Computed values

According to PBE+D3(BJ), Na2Cd3Se4 in P-43m has an atomic volume of 27.7 Å³ per atom.